Simulation summary

* tetragonal LaSc<sub>2</sub>Ga<sub>2</sub> [No. 139]: LDA (remark: doubtful: it includes the strain energy of another functional's geometry) ΔE<sub>f</sub> -0.48 eV atom⁻¹
* orthorhombic Cs<sub>2</sub>ZnCl<sub>3</sub>F<sub>2</sub> [No. 38]: LDA (remark: doubtful: it relaxed to a cell whose proportions differ from the given one's by over 8%) ΔE<sub>f</sub> -1.95 eV atom⁻¹